Simulation summary

crystal	space group	functional	result
Na2In2TeS6	C2/m	r2SCAN meta-GGA	valence-band hole effective mass at an angle of 2° to the reciprocal axis a* 0.82 mₑ; m_h* along b 1.6 mₑ; hole eff. mass (2° from c) 2.5 mₑ
Mg2Bi3Sb3O14	R-3m, No. 166	r2SCAN meta-GGA	in-plane (ab) hole effective mass 4.1 mₑ; hole effective mass along the c axis 5.8 mₑ
HgCaNa2Sb2	Pmc21, No. 26	r2SCAN+rVV10	m_h* (∥ a) 0.11 mₑ; hole effective mass along the c axis 0.92 mₑ; m_h* along b 25 mₑ
MoTaCa2O6	P21/c, No. 14	r2SCAN+U	m_h* along b 2.2 mₑ; hole effective mass at 2° from the a axis 3.4 mₑ; effective hole mass along a direction tilted 2° from the normal to the a–b plane 32 mₑ
PuPbNa2F8	Pmmm, No. 47	r2SCAN meta-GGA	m_h* (∥ a) 1.5 mₑ; m_h* along b 3.6 mₑ
FeS2O8	C2/m, No. 12	r2SCAN+U+rVV10	effective hole mass along a direction tilted 2° from the normal to the a–b plane 4.5 mₑ; hole effective mass at 2° from the a axis 32 mₑ
CH6BeCl3P	Pc, No. 7	r2SCAN+rVV10	m_h* along b 9.2 mₑ
AgLaBaTeS2	Cmcm, No. 63	r2SCAN+rVV10	m_h* (∥ a) 0.27 mₑ; hole effective mass along the c axis 1.5 mₑ; m_h* along b 42 mₑ
AgCsS	Cmcm, No. 63	r2SCAN+rVV10	hole effective mass along the c axis 0.86 mₑ; m_h* (∥ a) 0.92 mₑ; m_h* along b 4.3 mₑ
Zn7Sr2F18	P-1, No. 2	r2SCAN meta-GGA	m_h* (7° from b) 6.2 mₑ; effective hole mass 23° away from the [111] direction 10 mₑ; effective hole mass 6° away from the [10−1] direction 16 mₑ
NaInP2S7	C2	r2SCAN meta-GGA	m_h* along b 0.77 mₑ; effective hole mass 2° away from the [101] direction 0.89 mₑ; effective hole mass 20° away from the [10−1] direction 9.6 mₑ
Hf15SiO32	P1, No. 1	r2SCAN meta-GGA	effective hole mass 10° away from the [110] direction 3.5 mₑ; effective hole mass 11° away from the [1−10] direction 4.1 mₑ; effective hole mass along a direction tilted 2° from the normal to the a–b plane 28 mₑ
SnYF7	P21/c, No. 14	r2SCAN meta-GGA	m_h* along b 15 mₑ
Ba3CeS7	Imm2	r2SCAN+rVV10	m_h* (∥ a) 1.5 mₑ; m_h* along b 1.8 mₑ; hole effective mass along the c axis 9.6 mₑ
C11H13N2O2PS	P-1, No. 2	r2SCAN+rVV10	effective hole mass 11° away from the [110] direction 3.3 mₑ; valence-band hole effective mass at an angle of 26° to the reciprocal axis a* 5.6 mₑ
Mo3SeCl7	Cm, No. 8	r2SCAN+U+rVV10	m_h* along b 20 mₑ; hole eff. mass (3° from c) 39 mₑ
C10H22Cl2N2O4	P-1, No. 2	r2SCAN+rVV10	hole effective mass at 19° from the a axis 3.9 mₑ; effective hole mass 23° away from the [011] direction 15 mₑ; effective hole mass 13° away from the [11−1] direction 48 mₑ
BiAc3Cs4S8	R-3m, No. 166	r2SCAN+rVV10	in-plane (ab) hole effective mass 1.2 mₑ; hole effective mass along the c axis 5.0 mₑ
Ba3Ca3Cr2N8	P212121	r2SCAN meta-GGA	m_h* (∥ a) 4.2 mₑ; hole effective mass along the c axis 8.8 mₑ; m_h* along b 8.9 mₑ
AgCa2BaF8	P-1, No. 2	r2SCAN meta-GGA	m_h* along [1−10] 7.0 mₑ; effective hole mass 25° away from the [111] direction 39 mₑ; effective hole mass 17° away from the [10−1] direction 45 mₑ
Pb3IrO7	Cmcm	r2SCAN meta-GGA	m_h* along b 0.39 mₑ; m_h* (∥ a) 1.7 mₑ; hole effective mass along the c axis 4.8 mₑ
AlCaSiN3	P21, No. 4	r2SCAN meta-GGA	effective hole mass along a direction tilted 4° from the normal to the a–b plane 1.1 mₑ; hole effective mass at 4° from the a axis 3.4 mₑ; m_h* along b 4.4 mₑ
Ca3AlP3	Cmce	r2SCAN meta-GGA	hole effective mass along the c axis 1.0 mₑ; m_h* along b 1.7 mₑ; m_h* (∥ a) 1.8 mₑ
C16H15F3N2S	P-1	r2SCAN+rVV10	effective hole mass 19° away from the [110] direction 3.1 mₑ; effective hole mass 15° away from the [1−10] direction 14 mₑ